First-principles data

V at the Σ11 (332)[1-10] symmetric tilt grain boundary in bcc Mo, substituting for Mo 2.5 Å from the boundary plane, one solute atom per 0.93 nm²; DFT (r2SCAN) (remark: this method missed its lab check); segregation energy relative to a substitutional site in bulk Mo (negative = favorable segregation) 0.21 eV